formula; case; method; θ_N-Mo-N [°]
gaseous Mo(NCMe)2; name: bis(acetonitrile)molybdenum; ωB97X-D3(BJ); 134